First-principles data

| Formula | Symmetry | Functional | DOS at E<sub>F</sub> [per eV per atom] |
|---|---|---|---|
| tetragonal Y<sub>3</sub>Fe<sub>2</sub> | P4/mbm | r²SCAN | 1.04 |